GaN(0001), with OH on three in four of the top Ga atoms and H2O on the rest, recoil ejection of H2O from the surface, kick along the outward normal to the group H2O as a whole, which has 1 O-Ga bond to the surface and whose O lies 0.52 Å below the highest atom, 1.05 nm² cell at 0 K
functional: r2SCAN molecular dynamics
remark: not checked against measurements; may be off, as the trajectory didn't conserve energy well; the threshold for a recoil of one of its atoms alone could be quite different
threshold recoil energy E_th: 2.49 eV
recoil threshold energy normalised by the frozen-atom removal energy: 0.94

fluorinated monoclinic HfO2(001), with 7.6 bridging F per nm², then modified (added HF: 0.9 per nm²), recoil ejection of H from the surface, kick along the outward normal to the H atom, which has 1 H-O bond to the surface and lies 0.04 Å below the highest atom, 1.06 nm² cell at 0 K
functional: r2SCAN molecular dynamics
remark: not checked against measurements
threshold recoil energy E_th: 5.53 eV
recoil threshold energy normalised by the frozen-atom removal energy: 1.02

AlN(0001), with NH2 on three in four of the top Al atoms and NH3 on the rest, then modified (NH2 replaced by F: 1.0 per nm²), recoil ejection of AlF from the surface, kick along the outward normal to the group AlF as a whole, which has 3 Al-N bonds to the surface and whose Al lies 2.52 Å below the highest atom, 1.00 nm² cell at 0 K
functional: r2SCAN molecular dynamics
remark: not checked against measurements; may be off, as the trajectory didn't conserve energy well; the threshold for a recoil of one of its atoms alone could be quite different
E_th (Al ejected as AlF(NH2)2): 15.3 eV

diamond(100)-(2×1), with one H on each dimer atom, recoil ejection of H from the surface, topmost H, bonded to 1 surface C atom, initial velocity along the outward normal, 1.01 nm² supercell, T = 0 K
functional: r2SCAN molecular dynamics
remark: this method missed its lab check on differences between elements' cohesive energies
threshold recoil energy E_th: 4.78 eV
recoil threshold energy normalised by the frozen-atom removal energy: 1.04

H/W(110) at a coverage of 14.2 atoms/nm², recoil ejection of H from the surface, outward normal impulse on an outermost hydrogen atom bound to the surface via 3 tungsten neighbors, 0.85 nm² simulation cell at 0 K
functional: r2SCAN molecular dynamics
remark: this method missed its lab check on differences between elements' cohesive energies
threshold recoil energy E_th: 3.21 eV
recoil threshold energy normalised by the frozen-atom removal energy: 1.02

initially bare Al(111), then modified (added F: 4.8 per nm²), recoil ejection of AlF from the surface, kick along the outward normal to the group AlF as a whole, which has 3 Al-F bonds to the surface and whose Al lies 1.63 Å below the highest atom, 0.83 nm² cell at 0 K
functional: r2SCAN molecular dynamics
remark: this method missed its lab check on differences between elements' cohesive energies; the threshold for a recoil of one of its atoms alone could be quite different
threshold recoil energy E_th: 9.44 eV
recoil threshold energy normalised by the frozen-atom removal energy: 1.38

rearranged form of amorphous SiO2 with OH, then modified (OH replaced by Cl: 0.7 per nm²), recoil ejection of Cl from the surface, kick along the outward normal to the Cl atom, which has 1 Cl-Si bond to the surface and lies 0.81 Å below the highest atom, 1.45 nm² cell at 0 K
functional: r2SCAN molecular dynamics
remark: not checked against measurements; a learned potential made the glass
threshold recoil energy E_th: 6.20 eV
recoil threshold energy normalised by the frozen-atom removal energy: 1.23

F-modified Ge(100) (1.6 F atoms/nm² added to the clean p(2×2) buckled-dimer surface), recoil ejection of GeF from the surface, surface-normal impulse toward the vacuum on all of GeF, linked to the slab by 3 Ge–Ge bonds, its Ge located 1.68 Å below the uppermost atom, 1.28 nm² cell at 0 K
functional: r2SCAN molecular dynamics
remark: this method missed its lab check on differences between elements' cohesive energies; the threshold for a recoil of one of its atoms alone could be quite different
threshold recoil energy E_th: 5.56 eV
recoil threshold energy normalised by the frozen-atom removal energy: 1.22